First-principles data

hexagonal gallium mononitride, Al_Ga-S_N | r²SCAN | lowest total energy found for defects 3.23 Å apart minus that of the nearest pair in the +1 charge state: -0.07 eV | lowest total energy found for defects 3.73 Å apart minus that of the nearest pair in the +1 charge state: -0.09 eV | lowest total energy found for defects 3.74 Å apart minus that of the nearest pair in the +1 charge state: -0.10 eV | lowest total energy found for defects 4.54 Å apart minus that of the nearest pair in the +1 charge state: -0.11 eV